Computed values

## Hf (P63/mmc), (0001) surface, 20.1 Å slab, relaxed in the 1×1 cell, cut between atomic planes 2.52 Å apart
DFT (r2SCAN) results
remark: r2SCAN probably overstates the clean faces' magnetism
vacuum work function: 4.24 eV
experiment: Hf (Im-3m): work function = 3.53 eV (above the allotropic transition point)

## elemental ruthenium (P6_3/mmc, no. 194), cleavage fracture on a (0001) plane decorated with Ga_Ru substitutional defects, Γ_Ga = 3.95 nm⁻² (1 per 4 primitive 2D cells), cell charge q = 0, cut between atomic planes spaced by 2.13 Å, post-cleavage state with Ga on the geometry-optimized surface
DFT (r2SCAN) results
remark: r2SCAN probably overstates the clean faces' magnetism
vacuum work function (of the face with Ga): 4.83 eV